DFT results

intermetallic BaAgBi [No. 194] | PBE0 (remark: doubtful: the k-points may have missed a band edge, or a crossing of bands) | calculated bandgap energy 0.49 eV
lutetium scandium niobium silicide LuScNb2Si2 [No. 46] | DFT (PBEsol) | B0 122 GPa